Hf4Zr6AlVN12 in C2
functional: r2SCAN
remark: doubtful: it includes the strain energy of another functional's geometry
energy of mixing from Hf2Zr3VN6 and Hf2Zr3AlN6 in the C2 structure: -12.83 meV/atom